Computed values

| compound | symmetry | case | method | remark | ²⁷Al isotropic hyperfine coupling constant [MHz] | ²⁷Al anisotropic hyperfine constant b (A∥ = a + 2b) [MHz] |
|---|---|---|---|---|---|---|
| corundum (Al2O3) | - | Y-for-Al substitution complexed with an Y-for-Al substitution (Y_Al–Y_Al), charge -1, spin 1/2, about C1 symmetry, nucleus: Al with 6 O at 1.79 to 2.05 Å, 4.91 Å from the atom with the most spin | DD-PBE0 on HSE06 geometries | the isotropic part lacks core polarization | 45.0 | 1.97 |
| wurtzite AlN | P63mc | C on N's site next to Hf on Al's site, charge -1, spin 1/2, about Cs symmetry, nucleus: Al with 4 N at 1.85 to 1.90 Å, 3.2 Å from the atom with the most spin, mean of 2 alike | r²SCAN on HSE06 geometries | the isotropic part lacks core polarization | 22.4 | 1.10 |